DFT results

r2SCAN meta-GGA predicts that the (0001) facet of rhombohedral Mo17CoN36 (space group R3m) has a surface energy γ of 1.91 J/m². r2SCAN meta-GGA gives orthorhombic CsSbTeO6 (space group Imma) an E_form of -1.53 eV per atom. a fit to the RPA's screening (on r2SCAN's bands) predicts that orthorhombic MgLiN (space group Pnma) has an inverse screening length μ of 1.28 Å⁻¹. r2SCAN meta-GGA predicts that the (101) facet of orthorhombic ZnY3N (space group Pnma) has a surface energy γ of 1.26 J/m². r2SCAN meta-GGA predicts that the (10-12) facet of trigonal Zr2HfN3 (space group P-3m1) has an electron work function of 2.14 eV. HSE06 hybrid DFT predicts that BaTe3 (space group P-421m) has a calculated direct band gap of 1.60 eV. RPBE gives the (110) facet of tetragonal DyLa3C8 (space group P4/mmm) an adsorption energy of atomic nitrogen at the GGA-RPBE level of -0.73 eV. r2SCAN meta-GGA gives the (113) surface of ZrPd6Bi (space group P4/mmm) a surface energy γ of 1.32 J/m². r2SCAN meta-GGA predicts that a neutral carbon monovacancy in hexagonal Al3Zr4C6 (space group P63/mmc) has a change in net spin moment caused by a single vacancy of 0.00 Bohr magnetons. r2SCAN meta-GGA gives the (101) facet of tetragonal In2Ca4N (space group I41/amd) (remark: on (101), next to Ca and N) an energy barrier for N2 dissociation from the molecularly adsorbed state (r²SCAN) of 1.48 eV, a kinetic barrier to dissociative adsorption of N2 gas with the r2SCAN meta-GGA of 0.95 eV and a r2SCAN transition-state energy for N2 dissociation of 0.945 eV. the study of a defect (r2SCAN, against HSE06's band edges) gives carbon at an interstitial site in triclinic CuGe12Si16P3 (space group P1) a ΔEf of the defect at midgap under optimal growth conditions for its formation of 3.15 eV and an energy to form the interstitial from its elemental reservoir at a mid-gap Fermi level of 2.55 eV. r2SCAN meta-GGA gives cubic CdLa3 (space group Pm-3m) an E_form of -0.16 eV per atom. r2SCAN meta-GGA gives SrRh (space group R-3m) an E_form of -0.23 eV per atom. r2SCAN+U gives a neutral vanadium monovacancy in orthorhombic V2MnO5 (space group Cmcm) (V-rich) a formation energy of 5.72 eV. r2SCAN meta-GGA gives Pt2Sc2O7 (space group Fd-3m) a calculated energy gap of 2.18 eV. r2SCAN meta-GGA predicts that MnNi3Ga (space group Amm2) has a bulk modulus B0 of 177 GPa. r2SCAN meta-GGA predicts that Chevrel phase InMo6Se8 (space group R-3) has a net magnetic moment μ of 0.00 μ_B/atom. DFT (PBEsol) gives ZrNb5C5 (space group C2/m) a net magnetic moment μ of 0.00 μ_B/atom. r2SCAN meta-GGA predicts that Ce2NBr (space group R-3m) has an average volume per atom of 22.2 A^3/atom. r2SCAN meta-GGA predicts that orthorhombic Al3Pd4La2 (space group Cmce) has an E_form of -0.87 eV per atom. r2SCAN+U gives orthorhombic CrSbO4 (space group Cmmm) an E_form of -1.99 eV per atom. r2SCAN meta-GGA gives antiperovskite PbEu3O a calculated energy gap of 0.00 eV. r2SCAN meta-GGA gives triclinic PdLu8Ge3O20 (space group P1) a bulk modulus B0 of 107 GPa. r2SCAN+rVV10 predicts that the (001) surface of CdAu2GeTeSe3 (space group Cm) has a surface energy γ of 0.30 J/m². r2SCAN meta-GGA predicts that monoclinic K2GeTe4 (space group P21/c) has a bulk modulus B0 of 12 GPa. r2SCAN meta-GGA gives tetragonal Fe3Mn (space group P4/mmm) an E_form of 0.08 eV per atom. r2SCAN meta-GGA predicts that tetragonal Ta54O (space group P4/mmm) (no spin) has an average volume per atom of 17.8 A^3/atom. r2SCAN+rVV10 gives the (112) facet of tetragonal In2Zn5Te8 (space group I-4m2) a surface energy γ of 0.41 J/m². GW (G0W0@HSE06) predicts that Ag4ZnSi2S7 (space group Cc) (start: HSE06) has a calculated energy gap of 2.97 eV. HSE06 hybrid DFT predicts that orthorhombic GaTeI (space group Pnnm) has a calculated direct band gap of 2.37 eV. HSE06 hybrid DFT predicts that monoclinic Mn3P2O8 (space group P21/c) has a calculated direct band gap of 4.88 eV. r2SCAN meta-GGA gives the (30-31) facet of hexagonal InMgSm (space group P-62m) an electron work function of 3.65 eV.